ωB97M-V//r²SCAN+rVV10 predicts that the reaction Al* + NH3(g) → Al(NH3)* at a top Al atom (originally bonded to 5 F) on amorphous AlF$_3$ (cell area 1.39 nm²) (remark: not checked against measurements; a state may be metastable; one site of one small amorphous model) has an energy of reaction for ligand uptake of -1.29 eV.
RPBE//r²SCAN+rVV10 gives the reaction Zr(CF3COO)3* + F* + CF3COOH(g) → Zr(CF3COO)4* + HF(g) at a top Zr atom (originally bonded to 6 F; already out on the surface, 6.4 Å from its lattice site) on fluorinated ($\bar{1}$11) surface of monoclinic ZrO$_2$ with 18.0 F atoms per nm² (reconstructed surface, 1.33 nm² cell) (remark: not checked against measurements; crowded by its periodic images; includes a rearrangement of the surface; the surface has many rebuilt forms, and lower ones may exist; the surface is metastable, as it has a lower form) an energy of reaction for ligand uptake of 0.95 eV.
RPBE//r²SCAN+rVV10 predicts that the reaction ZrH3* + F* + SiH4(g) → ZrH4* + SiH3F(g) at a top Zr atom (originally bonded to 6 F) on ($\bar{1}$11) face of β-ZrF$_4$ (cell area 1.80 nm²) (remark: not checked against measurements) has an energy of reaction for ligand uptake of 0.22 eV.
RPBE//r²SCAN+rVV10 gives the reaction Ga* + F* + H(Me2amd)(g) → Ga(Me2amd)* + HF(g) (Me2amd = N,N'-dimethylacetamidinate) at a top Ga atom (originally bonded to 6 F) on sixfold-coordinated site on GaF$_3$(01$\bar{1}$2) (cell area 2.01 nm²) (remark: not checked against measurements) an energy of reaction for ligand uptake of -0.28 eV.
ωB97M-V//r²SCAN+rVV10 predicts that the reaction Cd* + F* + Hacac(g) → Cd(acac)* + HF(g) at a top Cd atom (originally bonded to 7 F) on CdF$_2$ (111) surface (cell area 1.50 nm²) (remark: not checked against measurements) has an energy of reaction for ligand uptake of -0.07 eV.